DFT results

formula & space group & system & method & remark & result \\
\hline
zinc-blende CdTe & #216 & F-for-Te substitution (F$_{Te}$), charge +1, atom: Cd with 1 F at 2.22 Å and 3 Te at 2.82 to 2.89 Å, 2.2 Å from the defect & HSE06 ΔSCF on r²SCAN geometries & such values missed their lab check, which had only other elements & Cd 3d core-level shift relative to the perfect crystal 0.31 eV \\
zinc-blende GaP & F-43m & Cd on Ga's site next to a vacancy of P, charge 0, atom: Cd with 3 P at 2.65 to 2.66 Å and 3 Ga at 3.12 to 3.28 Å, part of the defect & HSE06 ΔSCF on r²SCAN geometries & such values missed their lab check, which had only other elements; one k-point can split like atoms by about 0.3 eV & Cd 3d core-level binding energy shift relative to substitutional Cd on the Ga site in charge state -1 0.75 eV \\